Simulation summary

Compound, Space group, Theory, Mixing enthalpy with respect to Cm In2Ga4Se3S3 and Cm Al2Ga4Se3S3 [meV per atom]
Ga4InAlSe3S3, #8, DFT-LDA, 2.570